Computed values

r2SCAN meta-GGA run on PbBrF (P4/nmm, tetragonal) finished: electron effective mass = 0.42 m_0
HSE06 hybrid DFT run on CsNbB2O6 (Pmn21) finished: theoretical smallest direct band-gap energy Eg,dir = 5.08 eV
r2SCAN+rVV10 run on Cd3I5Br (Pmmn, orthorhombic) finished: mean atomic volume = 35.0 Å³ per atom
r2SCAN+rVV10 run on Ba(SeH)2 (P212121, orthorhombic) finished: mean atomic volume = 25.2 Å³ per atom
r2SCAN meta-GGA run on KSn2F5 (P3, trigonal) finished: ε∞ = 2.95, minimum optical phonon frequency at q = 0 = 31 cm^-1, highest phonon frequency at Γ with the non-analytical term correction = 534 cm^-1
r2SCAN meta-GGA run on RbBr2F (Pmc21, orthorhombic) finished: mean atomic volume = 30.7 Å³ per atom
AMSET (r2SCAN's bands fitted to HSE06's, with spin-orbit coupling) run on LiCu3O2 (R-3m, rhombohedral), temperature: 300, bands: hse06, carriers: holes, doping: 19 finished: relative contribution of polar optical phonons to hole scattering in the pure crystal at 300 K = 85 %, polar optical phonon scattering rate of holes in the pure crystal at 300 K = 178.2 per ps, S (AMSET, p = 10¹⁹ cm⁻³, T = 300 K) = 467 μV/K
r2SCAN meta-GGA run on CaInBr3 (Cmcm, orthorhombic) finished: theoretical density = 3.99 g/cm³, signed distance to the hull of all other phases (positive above) = -7 meV per atom, energy of cohesion = 3.39 eV per atom
PBEsol, quasi-harmonic to first order run on Sc4Ir7Si6 (Im-3m) finished: average αL (PBEsol, 300–1000 K) = 8.2 10⁻⁶/K, orientationally averaged linear TEC α at T = 300 K (GGA-PBEsol) = 7.6 10⁻⁶/K, thermodynamic Gruneisen parameter γth from PBEsol at T = 300 K = 1.85, (∂P/∂T)_V at 300 K from PBEsol = 4.66 MPa/K
vdW-DF3-opt2 run on Bi2SnI2 (R-3m) finished: magnetization M = 0.00 μB/atom
r2SCAN meta-GGA run on Ga2SnAs2 (Imm2, orthorhombic) finished: magnetization M = 0.00 μB/atom
r2SCAN+rVV10 run on Lu4PNCl4 (P-3m1, trigonal) finished: magnetization M = 0.00 μB/atom
r2SCAN meta-GGA run on MgScAlO4 (P21/m) finished: magnetization M = 0.00 μB/atom
r2SCAN meta-GGA run on Na3PO4 (P21/m) finished: static k value = 5.7
r2SCAN, of the electrons alone, at long wavelengths run on BaMg2S3 (Cc) finished: refractive index = 2.050, linear birefringence = 0.073
r2SCAN meta-GGA run on γ2′-AuCd, wavelength: 633, thickness: 10 finished: chroma √(a*² + b*²) = 2, flat-surface solar absorptance = 16 %, light transmittance τv for a 10-nm-thick layer = 23 %, spectral bandwidth of optical hyperbolicity = 0.00 eV